HSE06 on r2SCAN+rVV10 geometries predicts that AlN constrained to the flat-layered hexagonal structure with Y (8.33% of total cations) segregated to every second cation layer along [0001] (unstrained Al44Y4N48 supercell) (remark: this method missed its lab check) has a theoretical electronic band gap (counting any defect levels) of 3.90 eV.

HSE06 on r2SCAN+rVV10 geometries predicts that the 180° domain wall on (010) in polar orthorhombic (Pca21) HfO2 (with the tetragonal pattern reversed and the polar layers in register, which is locally Pbca, strained across the polar axis by 0% along a and +3% along b) (remark: not checked against measurements) has a theoretical electronic band gap (of a single domain, on the supercell's k-mesh) of 6.04 eV, a theoretical electronic band gap (with the walls, on the supercell's k-mesh) of 5.91 eV, a valence band maximum relative to that of a single domain of 0.00 eV and a conduction band edge relative to a single domain's of -0.14 eV.

r2SCAN+rVV10 predicts that a Pbcn-phase Hf0.5Zr0.5O2 supercell with substitutional doping of 6.25 V per 100 cations and 3.12 N per 100 anions (zero stress, one Hf15Zr15V2O62N2 special quasirandom structure (SQS)) (remark: not checked against measurements) has a theoretical electronic band gap (counting any defect levels) of 2.68 eV.

DD-PBE0 on r2SCAN+rVV10 geometries gives anatase TiO2 with 1 N for O and 1 interstitial H in 16 formula units (lowest arrangement found, stress-free, space group Pm) (remark: not checked against measurements) a theoretical electronic band gap of 3.23 eV.

HSE06 on r2SCAN+rVV10 geometries gives monoclinic (P21/c) Hf0.5Zr0.5O2 with Ge on 6.25% of the cation sites (clamped to the polar phase's (111) plane at +1% biaxial strain, in its own lowest orientation, one quasi-random Hf15Zr15Ge2O64 cell) (remark: not checked against measurements; the monoclinic phase is strongly distorted) a theoretical electronic band gap (counting any defect levels) of 5.68 eV.

HSE06 on r2SCAN+rVV10 geometries predicts that polar orthorhombic (Pca21) Hf0.5Zr0.5O2 with Ce on 6.25% of the cation sites ((001) film at -1% biaxial strain, one quasi-random Hf15Zr15Ce2O64 cell, uniform polarization reversal with the polar and spacer layers swapping roles) has a theoretical electronic band gap (at the transition state) of 4.23 eV.

HSE06 on r2SCAN+rVV10 geometries gives vacancy-compensated Sc-doped Pca2₁ Hf0.5Zr0.5O2, Sc on 6.25% of cation sites and vacancies on 1.56% of O sites ((001) film, biaxial strain ε = 0%, one Hf15Zr15Sc2O63 quasirandom cell, lowest-lying unconstrained +P to −P path found, 32 f.u.) a theoretical electronic band gap (at the transition state) of 5.28 eV.

hybrid DFT (HSE06) gives layered Sr-doped Pca2₁ ZrO2, Sr on 6.25% of cation sites filling adjacent cation planes ⊥ b in turn, with compensating vacancies on 3.12% of O sites (unstrained Zr30Sr2O62 supercell) (remark: not checked against measurements) a theoretical electronic band gap (counting any defect levels) of 5.05 eV.

DFT (LDA) gives oxygen-deficient Al-doped rutile TiO2 (2 Ti-site Al and 1 O vacancy in 8 f.u.) (most stable candidate in the search, 0% biaxially strained (100) layer with monoclinic Cm symmetry) (remark: not checked against measurements) a theoretical electronic band gap of 2.14 eV.

r2SCAN+rVV10 gives antipolar o-ZrO2 (Pbca) with Ti substituted at 6.25% of the cation sites (Zr30Ti2O64 SQS supercell, one configuration, matched to the polar phase's (001) plane at 0% biaxial strain, own lowest-energy orientation) (remark: not checked against measurements) a theoretical electronic band gap (counting any defect levels) of 3.42 eV.

HSE06 on r2SCAN+rVV10 geometries gives rutile TiO2 ((110) film at -3% biaxial strain, space group Imma) (remark: not checked against measurements; functionals give different space groups) a theoretical electronic band gap of 3.56 eV.

DFT (PBEsol) gives wurtzite Al0.67Sc0.33N alloyed with Mg and Si at 8.33% and 8.33% of the cation sites, respectively (zero stress, one Al24Sc16Si4Mg4N48 special quasirandom structure (SQS)) (remark: the same calculation in HSE06 missed its lab check) a theoretical electronic band gap (counting any defect levels) of 2.55 eV.

DFT (PBEsol) predicts that B-substituted Ga0.75Sc0.25N in the layered hexagonal phase, kept flat, with B at 16.7% cation-site occupancy (zero stress, one Ga28Sc12B8N48 special quasirandom structure (SQS)) (remark: the same calculation in HSE06 missed its lab check) has a theoretical electronic band gap (counting any defect levels) of 1.71 eV.

hybrid DFT (HSE06) gives vacancy-compensated B-doped Pca2₁ HfO2, B on 6.25% of cation sites and vacancies on 1.56% of O sites (zero stress, one Hf30B2O63 special quasirandom structure (SQS)) (remark: not checked against measurements) a theoretical electronic band gap (counting any defect levels) of 5.65 eV.

HSE06 on r2SCAN+rVV10 geometries gives the tetragonal (P42/nmc) phase of HfO2 doped with La on 12.5% of cation sites, with 3.12% of the O sites vacant for charge compensation (Hf28La4O62 SQS supercell, one configuration, matched to the polar phase's (111) plane at 0% biaxial strain, own lowest-energy orientation) (remark: not checked against measurements; the tetragonal cell is distorted, and is tetragonal only on average; nearer to cubic than to tetragonal) a theoretical electronic band gap (counting any defect levels) of 5.69 eV.

DFT (r2SCAN) predicts that layered hexagonal AlN alloyed with Ca and Si (25% and 25% of the cation sublattice, respectively), flat layers imposed (zero stress, one Al24Ca12Si12N48 special quasirandom structure (SQS)) (remark: the same calculation in HSE06 missed its lab check) has a theoretical electronic band gap (counting any defect levels) of 2.35 eV.

HSE06 on r2SCAN+rVV10 geometries gives the 180° DW on (010) in o-ZrO2 (Pca21) (with the tetragonal pattern reversed and the polar layers shifted by half a cell, at +2% biaxial strain across the polar axis) (remark: not checked against measurements) a theoretical electronic band gap (of a single domain, on the supercell's k-mesh) of 5.52 eV, a theoretical electronic band gap (with the walls, on the supercell's k-mesh) of 5.29 eV, a valence band maximum relative to that of a single domain of 0.06 eV and a conduction band edge relative to a single domain's of -0.18 eV.

HSE06 on r2SCAN+rVV10 geometries gives cation-codoped polar orthorhombic ZrO2 containing Y (6.25% of cation sites) and Ta (6.25% of cation sites) ((001) epitaxial film, biaxial strain of 0%, alloy modelled by one Zr28Y2Ta2O64 SQS, spatially uniform switching where the spacer layers turn polar and the polar layers turn into spacers) a theoretical electronic band gap (at the transition state) of 5.54 eV.

DFT (PBEsol) gives HfO2 in the tetragonal P42/nmc phase with 12.5% titanium substitution on the cation sublattice (Hf28Ti4O64 SQS supercell, one configuration, matched to the polar phase's (001) plane at 0% biaxial strain, own lowest-energy orientation) (remark: not checked against measurements; the tetragonal cell is distorted, and is tetragonal only on average) a theoretical electronic band gap (counting any defect levels) of 3.29 eV.

DFT (LDA) gives polar orthorhombic (Pca21) ZrO2 with Ce on 3.12% of the cation sites (zero stress, one Zr31CeO64 special quasirandom structure (SQS)) (remark: not checked against measurements) a theoretical electronic band gap (counting any defect levels) of 2.19 eV.

HSE06 on r2SCAN+rVV10 geometries gives tetragonal (P42/nmc) ZrO2 with Er on 6.25% of the cation sites and compensating vacancies on 1.56% of the O sites (clamped to the polar phase's (001) plane at +2% biaxial strain, in its own lowest orientation, one quasi-random Zr30Er2O63 cell) (remark: not checked against measurements; the tetragonal cell is distorted, and is tetragonal only on average; 4f levels left out) a theoretical electronic band gap (counting any defect levels) of 5.59 eV.

rev-vdW-DF2 with spin-orbit coupling predicts that a 4-layer stack of InSe in AbbA BccB AbbA BaaB stacking (stacking notation starts at the bottom, capitals mark anions) (remark: not checked against measurements) has a theoretical electronic band gap of 0.59 eV.

DFT (PBEsol) predicts that wurtzite AlN doped with B (25% of all cation sites), with the dopants filling adjacent c-planes in sequence (unstrained Al36B12N48 supercell) (remark: the same calculation in HSE06 missed its lab check) has a theoretical electronic band gap (counting any defect levels) of 3.27 eV.

HSE06 on r2SCAN+rVV10 geometries gives wurtzite Al0.75Sc0.25N with La on 8.33% of the cation sites ((0001) film at -3% biaxial strain, one quasi-random Al32Sc12La4N48 cell) (remark: this method missed its lab check) a theoretical electronic band gap (counting any defect levels) of 3.84 eV.

r2SCAN+rVV10 gives wurtzite Al0.67Sc0.33N with Mg on 2.08% of the cation sites and Hf on 2.08% of the cation sites (stress-free, one quasi-random Al30Sc16HfMgN48 cell) (remark: the same calculation in HSE06 missed its lab check) a theoretical electronic band gap (counting any defect levels) of 3.74 eV.

optB86b-vdW gives a 4-layer stack of H-MoTe2 in AbA CaC AbA BcB stacking (sites lettered from the bottom, anions in capitals) (remark: not checked against measurements) a theoretical electronic band gap of 0.86 eV.

HSE06 on r2SCAN+rVV10 geometries predicts that perovskite-type SrTiO3 (coherent (111) epilayer on CaRuO3 substrate, SG P-1) (remark: not checked against measurements) has a theoretical electronic band gap of 3.48 eV.

HSE06 on r2SCAN+rVV10 geometries gives a Pbcn-phase HfO2 supercell with substitutional doping of 6.25 Y per 100 cations and 3.12 F per 100 anions (zero stress, one Hf30Y2O62F2 special quasirandom structure (SQS)) (remark: not checked against measurements) a theoretical electronic band gap (counting any defect levels) of 6.50 eV.

DFT (r2SCAN) gives layered hexagonal (held flat) GaN with Sc on 50% of the cation sites, with the dopants filling adjacent basal planes in turn (stress-free, Ga24Sc24N48 cell) (remark: the same calculation in HSE06 missed its lab check) a theoretical electronic band gap (counting any defect levels) of 2.43 eV.

hybrid DFT (HSE06) predicts that yttrium-doped ZrO2, monoclinic P21/c polymorph, 6.25% cation-site substitution, 1.56% of O sites vacant as compensation (zero stress, one Zr30Y2O63 special quasirandom structure (SQS)) (remark: not checked against measurements) has a theoretical electronic band gap (counting any defect levels) of 5.22 eV.

hybrid DFT (HSE06) gives tetragonal (P42/nmc) HfO2 with Al on 6.25% of the cation sites and compensating vacancies on 1.56% of the O sites, with the dopants filling adjacent cation planes in turn, normal to the polar phase's b axis (stress-free, Hf30Al2O63 cell) (remark: not checked against measurements; the tetragonal cell is distorted, and is tetragonal only on average) a theoretical electronic band gap (counting any defect levels) of 6.08 eV.

HSE06 on r2SCAN+rVV10 geometries predicts that wurtzite Al0.75Sc0.25N with Zn on 12.5% of the cation sites and compensating vacancies on 4.17% of the N sites (stress-free, one quasi-random Al30Sc12Zn6N46 cell, lowest unconstrained path found for polarization reversal in 48 formula units) has a theoretical electronic band gap (at the transition state) of 2.17 eV.